Simulation summary

Task: estimate the RPBE//r2SCAN+rVV10 result for the ligand transfer F* + TiBr4 → Br* + TiFBr3, which hands Br to a top La atom (originally bonded to 9 F) on LaF3 surface with (0001) orientation (in-plane supercell area: 1.33 nm2) (remark: r2SCAN+rVV10 missed its lab check on barriers; a higher saddle may lie on the way; other bonds change too; the saddle may be that of another motion).
Answer: activation barrier (from the adsorbed state) 0.34 eV, transition-state energy (relative to the separated reactants) 0.65 eV, reverse barrier (from the adsorbed products) 0.53 eV and overall barrier (largest rise from any state to a later one, desorption included) 0.65 eV

Q: What does r²SCAN give for a Si dangling bond (backed by three Si, a centre of the Pb family) with added H near the interface of HfO2 over a SiO2 interfacial layer on Si(110) (bottom interface Si(110)/SiO2, no. 4, 0.6 Å on the Si side) (remark: one site in one model; a lower structure may be missing; the same calculation in HSE06 missed its lab check)?
A: The binding energy (positive if bound) relative to a free H atom (charge 0 before and after) is 3.43 eV, the binding energy (positive if bound) relative to a free H atom (Fermi level at the VBM of Si) is 3.43 eV, the binding energy (positive if bound) relative to a free H atom (Fermi level at mid-gap of Si) is 3.43 eV and the binding energy (positive if bound) relative to a free H atom (Fermi level at the CBM of Si) is 3.32 eV.

Task: estimate the r2SCAN+rVV10 result for a single cobalt adatom on Cu(111) whose surface layer is a quarter Ge (remark: not checked against measurements; the added element's arrangement is assumed).
Answer: hopping diffusion barrier in the easiest direction 0.063 eV

Q: What does r²SCAN give for an In atom (bonded to 5 O; 3.64 Å from the defect) at an O vacancy holding two H (charge +2; as one H on metal and a hydroxyl; the missing O was bonded to 2 In and 2 Zn; nearest metals Zn at 2.2 Å, In at 2.2 Å, Zn at 2.3 Å, In at 2.6 Å and In at 2.9 Å) in a-InZnO (In:Zn = 2:1) (remark: not checked against measurements; a learned potential made the glass; includes a lasting rearrangement of the glass; without the cell's charged background, about 0.2 eV higher per unit of positive charge; with the core hole its sign may differ)?
A: The initial-state In 1s binding-energy shift (relative to its element's mean in the defect-free film) is 0.20 eV and the initial-state In 1s binding-energy shift (relative to the same atom without the defect) is 0.15 eV.

Task: estimate the r²SCAN result for SiGe (F-43m) at a substitutional S doping level of 3.7×10²⁰ cm⁻³ (Ge-site dopant fraction x = 1.56%) (ordered alloy at its undoped r2SCAN lattice constants, regularly spaced neutral dopants with local -43m symmetry, without spin-orbit effects) (remark: not checked against measurements; another form is close in energy, and other methods may prefer it; its carriers are neither clearly free nor bound).
Answer: shift of the valence band edge on doping (aligned at the host's cores) -0.045 eV, spectral weight kept by the valence band edge 97 % and share of the valence band edge on S 0.6 %

Task: estimate the r2SCAN on HSE06 geometries result for Pd on C's site in C [Fd-3m] (charge 0, spin 1, about C3v symmetry, nucleus: Pd with 7 C at 1.85 to 2.50 Å, part of the defect and with the most spin).
Answer: net spin on the atom (in its Voronoi cell) 0.487 electrons

Task: estimate the r²SCAN result for a Zn atom (bonded to 4 O at 1.94 to 2.00 Å) in a-InZnO (In:Zn = 1:2) (melt-quench model no. 7, without defects) (remark: such values missed their lab check; a learned potential made the glass; the sign means little, as η is near 1).
Answer: quadrupole coupling C_Q of ⁶⁷Zn -16.5 MHz and field-gradient asymmetry η 0.90

Q: What does r2SCAN on r2SCAN+rVV10 geometries give for a Cl atom (bonded to Hf; one of 3 alike) of intact adsorbed HfCl4 on bare bixbyite In2O3(111) (coverage 0.56 per nm²) (remark: partly dissociated, with a bond stretched by over 18%; at best metastable, as a reacted form is lower)?
A: The Bader charge of Cl (ground state) is -0.62 e, the Bader charge of Cl (with the core hole, counting its charge) is 0.09 e, the adsorbate's gain of Bader electrons with the core hole (which overstates the charge transfer) is 0.17 and the range of the initial-state Cl 2p3/2 shifts over the like atoms (highest less lowest) is 0.07 eV.

Task: estimate the harmonic transition-state theory on RPBE//rev-vdW-DF2 result for the reaction ScCp3* → ScCp2* + (Cp)* on Al/Sc-terminated Al3Sc(111) precovered with 6.9 CH3 per nm² (periodic surface cell of 2.03 square nanometres) (remark: the surface itself rearranges; the layer rearranges into a higher form than its reference, and a lower one may exist; only an estimate, as no saddle converged; may be too fast, as any rise to the separated fragments isn't counted; the reactant is unbound in this method, so this means little).
Answer: log10 of the forward rate constant in s⁻¹ (200 °C) -3.6, log10 of the forward rate constant in s⁻¹ (300 °C) -1.0 and log10 of the forward rate constant in s⁻¹ (400 °C) 0.9

Q: What does r2SCAN+rVV10 give for the band of the skeletal bend at C bonded to Mo and O (mixed with the skeletal bend at Mo bonded to five C and O; skeletal bend at O bonded to C and Hf; the highest in wavenumber of 4 such; 2 modes per cell) at the reacting site after the step Mo(CO)6 → Mo(CO)5* + CO on hydroxylated m-HfO2(-111) with 2.3 terminal and 2.3 bridging OH groups per nm² (slab model with a cell area of 1.3 nm²) (remark: the product may have lower forms)?
A: The share of the named motion in the band is 41 %.

Q: What does HSE06 on r2SCAN geometries give for Br-doped ZnSe (F-43m, 6.25% of Se sites substituted, 1.4×10²¹ cm⁻³) (periodically repeated neutral dopants, lattice constants fixed at the undoped r2SCAN values, no SOC) (remark: not checked against measurements)?
A: The shift of the valence band edge on doping (aligned at the host's cores) is -0.131 eV, the spectral weight kept by the valence band edge is 95 %, the share of the valence band edge on Br is 1.7 %, the shift of the conduction band edge on doping (aligned at the host's cores) is -0.219 eV, the spectral weight kept by the conduction band edge is 99 % and the share of the conduction band edge on Br is 2.3 %.

Q: What does rev-vdW-DF2 give for one zirconium atom incorporated on the ruthenium sublattice of RuAl at 4.2 Å below the Al/Ru-terminated (110) face (remark: this method missed its lab check on pure metals)?
A: The substitution energy (Zr taken from solid Zr, Ru returned to solid Ru) is 0.32 eV.